Calculated properties

- Ti10CdIn [C2/m]: DFT-r2SCAN volume 17.7 Å³ per atom
- antiperovskite Ca3SnO [Pm-3m, no. 221]: DFT-PBEsol Γ-point frequency of the computational cell's topmost phonon branch 346.6 1/cm
- TaVRu2 [P4/mmm, no. 123], at the lattice parameters of ZrVRu2: HSE12s lowest q = 0 optical phonon frequency ν_opt (minus sign if imaginary) 119.3 1/cm
- HfNbV2N4 [P3m1]: SevenNet-l3i5 (machine-learned potential) (remark: doubtful: it relaxed to a cell whose proportions differ from the given one's by over 8%; without LO-TO splitting) highest Γ-point phonon frequency 974 1/cm
- MgTaF6 [Fm-3m, no. 225]: mBEEF (remark: doubtful: it includes the strain energy of another functional's geometry) heat of formation -3.35 eV/atom
- HfNbCGa [P63mc, no. 186], at the lattice parameters of HfNbCSn: MS2 density of electronic states g(E) within roughly 0.2 eV on either side of the Fermi level 0.311 states/eV per atom
- Li4CuBr5 [R3m, no. 160]: TASK hole conductivity effective mass (directional harmonic mean) 1.473 mₑ
- ordered Hf0.5Zr1.5Zn [P4mm, no. 99], at the lattice parameters of HfZr3Cu2: DFT (LDA) density of electronic states g(E) within roughly 0.2 eV on either side of the Fermi level 1.036 states/eV per atom
- VC2 [P6/mmm], on the lattice of VB2: DFT-PBEsol (remark: without LO-TO splitting) highest Γ-point phonon frequency 395 1/cm
- GeHfO4 [Cmmm, no. 65]: SevenNet-0 (machine-learned potential) (remark: without LO-TO splitting) highest Γ-point phonon frequency 767 1/cm
- BaMgN12 [F222]: MACE-MPA-0+D3(BJ) (machine-learned potential) heat of formation -0.14 eV/atom
- Sr5MgSe5S [Cm]: PBEsol+D3(BJ) (remark: doubtful: it includes the strain energy of another functional's geometry) energy of mixing ΔE_mix (reference states: Sr5MgS6 and Sr5MgSe6, both in space group C2/m) 5.066 meV per atom
- AlTiZnGa [Pmmm, no. 47]: DFT-HSE06 heat of formation -0.42 eV/atom
- SrRu2O6 [P-31m, no. 162], +1.6% (10-10) biaxial strain: PBEsol+DMFT largest lasting magnetic moment of any d shell in the paramagnetic regime 0.845 μB, instantaneous d-shell moment (maximum over sites) 1.874 μB, quasiparticle mass enhancement 2.006
- MoSbBi [I4/mmm, no. 139], +1.5% (001) biaxial strain: HSE06+D3(BJ) (remark: doubtful) density of electronic states g(E) within roughly 0.2 eV on either side of the Fermi level 0.460 states/eV per atom
- Nb6Cr [C2/m, no. 12], -0.5% [100] uniaxial strain: DFT-r2SCAN lowest q = 0 optical phonon frequency ν_opt (minus sign if imaginary) 93.59 1/cm
- CsZnTlF4 [I4mm]: WC theoretical VBM–CBM gap 4.03 eV
- BeGaAlTe4 [I-4, no. 82], (001)-plane biaxial strain: +1.6%, cell clamped out of plane: HISS+SOC lowest q = 0 optical phonon frequency ν_opt (minus sign if imaginary) 75.20 1/cm
- RuRhCdSn [F-43m]: DFT-r2SCAN heat of formation -0.17 eV/atom
- ordered BeSiP1.5As0.5 [C2, no. 5]: DFT-PBEsol heat of formation -0.34 eV/atom
- Mo2ReSSe5 [Cm, no. 8], -1.6% (001) biaxial strain: rVV10 (remark: doubtful: the cell may not be fully relaxed; without LO-TO splitting) highest Γ-point phonon frequency 361 1/cm
- MoRh2Cu [Pmmm, no. 47]: r2SCAN+SOC volume 13.6 Å³ per atom
- PdNiIn2 [Fm-3m]: DFT-HSE06 density of electronic states g(E) within roughly 0.2 eV on either side of the Fermi level 0.285 states/eV per atom, mean carrier speed at the Fermi energy 12.13 10⁵ m/s
- ZrGeSb [P4/nmm, no. 129]: mBEEF density of electronic states g(E) within roughly 0.4 eV on either side of the Fermi level 0.335 states/eV per atom